Calculated properties

| Crystal | Symmetry | Theory | Transverse elastic wave velocity in the polycrystal [km s⁻¹] | Debye temperature derived from elastic moduli [K] |
|---|---|---|---|---|
| Tl2LiMnH6 | #164 | PBEsol | 1.180 | 173.1 |
| BaSr3SeTe3 | #38 | PBEsol | 2.097 | 210.0 |
| Zr2Ta2NbFe | #12 | MACE-MPA-0 (machine-learned potential) | 2.232 | 281.8 |
| Li4Nb4SO7 | #8 | MACE-MPA-0+D3(BJ) (machine-learned potential) | 3.799 | 574.9 |
| Ba2Pd2SeS3 | #6 | PET-OMat-S+D3(BJ) (machine-learned potential) | 1.958 | 220.3 |
| Zr6In4AlGa | #139 | r2SCAN | 2.751 | 330.8 |
| EuMg2SiGe | #63 | PET-OMat-S (machine-learned potential) | 2.555 | 300.7 |
| Sr4Cd2BiSb3 | #8 | MACE-MPA-0 (machine-learned potential) | 1.653 | 168.6 |
| Sr2BiSbO4BrCl | #6 | MACE-MPA-0 (machine-learned potential) | 1.831 | 214.8 |
| GdAgSi | #189 | r2SCAN | 2.624 | 317.2 |
| In2Al2PAs3 | #35 | r2SCAN | 2.885 | 327.8 |
| MgAg2SnTeSe3 | #8 | SevenNet-l3i5 (machine-learned potential) | 1.533 | 165.9 |
| Ta3Mo3Si8 | #38 | MACE-MPA-0 (machine-learned potential) | 3.949 | 537.2 |
| Al6NP3As2 | Pm | PET-MAD-S 1.6 (machine-learned potential) | 3.965 | 489.8 |
| YTaN2O | #26 | PBEsol | 2.917 | 416.1 |
| MgZnCdHgTe4 | I-4 | PBEsol | 1.617 | 169.6 |
| Rh4MnNiSe12 | #2 | MACE-MPA-0 (machine-learned potential) | 2.187 | 270.4 |
| Fe2RuB3 | R32 | PET-OMat-S (machine-learned potential) | 4.526 | 725.2 |
| Cu2Hg4Al2Te3Se5 | #6 | PET-OMat-S (machine-learned potential) | 1.645 | 180.1 |
| Cu8TiPt2 | #8 | PET-OMat-S (machine-learned potential) | 2.151 | 306.4 |
| Rh8CoNi | #10 | PET-OMat-S (machine-learned potential) | 3.377 | 468.5 |
| Zn2SiGeP4 | #82 | r2SCAN | 3.887 | 477.3 |
| BaSr2CaS4 | Cmmm | WC | 2.991 | 329.5 |
| PtAsN | #198 | PET-OMAD-S (machine-learned potential) | 3.031 | 424.7 |